Calculated properties

HfTiSi2(010) surface (space group Pmc2_1), 15.4 Å film
functional: MACE-MPA-0 (machine-learned potential)
surface energy σ: 2.24 J m⁻²

Ge3Si (space group P3m1), neutral Ge vacancy (site 6 of 9), 48-atom cell
functional: GGA-PBE
remark: doubtful
total spin moment ms of the cell: 0.173 Bohr magnetons
largest atomic spin magnetic moment: 0.087 Bohr magnetons

Sr2AlIn3S8 (space group Pm)
functional: GGA-PBE
formation energy from the elements: -1.14 eV/atom

hexagonal close-packed Mn(0001) surface, 8.0 Å film
functional: r²SCAN
remark: doubtful
electron work function: 5.11 eV
experiment: Mn (bcc): work function = 4.1 eV

Co4HfZrSiGe3 (space group Amm2)
functional: LDA
electronic density of states near the Fermi level (within about 0.4 eV): 0.652 states/eV per atom
E_mix (ref. Co4HfZrSi4 and Co4HfZrGe4, both Cmmm): 0.321 meV/atom

NbWS4 (space group Cm), sheet, 1 layer
functional: LDA
electron work function: 6.17 eV

fluorite-type SrF2, substitutional In impurity at the Sr site, 1 in 8
functional: GGA-PBEsol
total spin moment ms of the cell: 1 Bohr magnetons
largest atomic spin magnetic moment: 0.288 Bohr magnetons

TlVO3(010) surface (space group Pbcm), 21.9 Å film
functional: GGA-PBEsol
ionization potential: 6.94 eV